Computed values

[PBEsol+DMFT] Y3MnAl3Si2(10-10) in P-62m, film 11.8 angstroms in thickness (remark: not the ground state): largest persistent d-electron local moment in the paramagnet = 2.549 Bohr magnetons, maximum equal-time d-shell moment = 2.931 Bohr magnetons
[PBEsol+DMFT] Ti3InO in Cmcm: largest persistent d-electron local moment in the paramagnet = 0.251 Bohr magnetons, maximum equal-time d-shell moment = 1.651 Bohr magnetons
[PBEsol+DMFT] Sc6MoAs2(10-10) in P-62m, film 6.3 angstroms in thickness: largest persistent d-electron local moment in the paramagnet = 0.068 Bohr magnetons, maximum equal-time d-shell moment = 1.766 Bohr magnetons, quasiparticle mass renormalization = 1.008
[PBEsol+DMFT] Zr6PdIn in Pm-3: largest persistent d-electron local moment in the paramagnet = 0.023 Bohr magnetons, maximum equal-time d-shell moment = 0.830 Bohr magnetons